Computed values

compound & system & method & remark & log10 of the equilibrium fractional coverage by the intact molecule, ignoring reactions (250 °C) \\
\hline
Ru(0001) (clean surface) & tetrakis(tert-butoxo)hafnium adsorbed on a full inhibitor layer of ethanol (bound by EtOH → C2H5O* + ½ H2; 5.7 per nm²), 10 Pa gas pressure, 1.57 nm² cell & transition-state theory on optB88-vdW//r²SCAN+rVV10 & not checked against measurements; with estimated vibrations & -6.9 \\
bare Co(0001) & tricarbonyl(2,3-dimethylbutadiene)ruthenium adsorbed, 0.84 nm² cell, gas at 10 Pa & transition-state theory on optB88-vdW//r²SCAN+rVV10 & not checked against measurements & 0.0 \\